According to r²SCAN, In3GaBSb5 [R3m, no. 160] (ε_[0001] = -3%, uniaxial) has a density of states within about 0.2 eV of the Fermi energy of 0.082 states/eV per atom, a strain-induced change in total energy of 8.406 meV per atom and a σ (uniaxial, tension positive) of -2.844 GPa.
According to HSE06, MnAu3Mg [P2_1/m, no. 11] has a density of states within about 0.2 eV of the Fermi energy of 0.276 states/eV per atom, a spin polarisation near the Fermi level of -7.76 % and a largest on-site spin moment of 4.519 μB.